Simulation summary

4H-silicon carbide (space group P6₃mc), copper replacing silicon (Cu(Si)), 4H, q = -1, S = 1, Si(h) site, approx. C_3v | r2SCAN on HSE06 geometries (remark: not fully relaxed) | spin population summed over all C atoms 1.30 electrons | spin population summed over all Cu atoms 0.58 electrons | spin population summed over all Si atoms 0.12 electrons
beta-Si3N4 (space group P63/m), C on Si's site next to a vacancy of N, charge -2, spin 1/2, on the N site with 3 Si at a mean 1.74 Å, about C1 symmetry | PBEsol on HSE06 geometries | spin population summed over all C atoms 0.62 electrons | spin population summed over all N atoms 0.23 electrons | spin population summed over all Si atoms 0.15 electrons